Calculated properties

CsRbMg2Sb2 in P4mm by WC => calculated band gap 0.97 eV
A15 V3As in Pm-3n by MACE-MPA-0 (machine-learned potential) => volume 13.0 Å³ per atom